Calculated properties

When monoclinic InGaNAs (Cm, monoclinic) is calculated with LDA, the average volume per atom is 19.6 Å3/atom.